First-principles data

At the r2SCAN level, monoclinic Cs4TiVF10 in C2/m (remark: doubtful: it includes the strain energy of another functional's geometry) shows a ΔH_f of -3.3 eV/atom.
At the PET-OMat-S (machine-learned potential) level, Zr7Mo in I4/mmm shows a ΔH_f of 0.1 eV/atom.
According to r2SCAN, trigonal Ga4NP2As in P3m1 has a ΔH_f of -0.3 eV/atom.
According to r2SCAN, tetragonal Rb2CdPbTe4 in P4_2/mcm has a ΔH_f of -0.7 eV/atom.
At the r2SCAN level, monoclinic Sn2Sb2O7 in C2/m shows a ΔH_f of -1.4 eV/atom.
According to r²SCAN+D3(BJ), triclinic C5H5NSe3 in P-1 has a ΔH_f of 0.1 eV/atom.
At the PET-MAD-S 1.6 (machine-learned potential) level, monoclinic Na2ScPSe2S2 in P2/m shows a ΔH_f of -1.2 eV/atom.
At the HSE06 level, tetragonal Hf2V2SiGe in I4mm (remark: doubtful: it includes the strain energy of another functional's geometry) shows a ΔH_f of -0.8 eV/atom.
According to MACE-MPA-0 (machine-learned potential), orthorhombic Co8InGaAl6 in Fmmm has a ΔH_f of -0.4 eV/atom.
At the PET-OMat-S (machine-learned potential) level, rhombohedral ZrAlFe3Co in R3m (remark: not the ground state) shows a ΔH_f of -0.3 eV/atom.
According to HSE06, orthorhombic CaFeIrGe2 in F222 (F222 ordering) (remark: doubtful: it includes the strain energy of another functional's geometry) has a ΔH_f of -0.5 eV/atom.
At the PET-OMat-S (machine-learned potential) level, Pb3Sn2SSe4 in R3m shows a ΔH_f of -0.5 eV/atom.
At the PET-OMAD-S (machine-learned potential) level, orthorhombic Si2C3 in Imma (remark: doubtful: it includes the strain energy of another functional's geometry) shows a ΔH_f of 0.4 eV/atom.
At the r2SCAN level, monoclinic Cd3ZnTe2Se2 in Cm (P1 ordering, 50% unlike pairs) (remark: doubtful: it includes the strain energy of another functional's geometry) shows a ΔH_f of -0.6 eV/atom.
According to PBEsol, A15 Ta3Sn has a ΔH_f of -0.1 eV/atom.
At the MACE-MPA-0 (machine-learned potential) level, hexagonal BaGe5 in P6/mmm shows a ΔH_f of -0.2 eV/atom.